C15H8ClFO2 (space group P-1) by r2SCAN+rVV10 → average Bader charge of C 0.17 e, average Bader charge of H 0.09 e, average Bader charge of O -1.19 e, average Bader charge of Cl -0.25 e, average Bader charge of F -0.69 e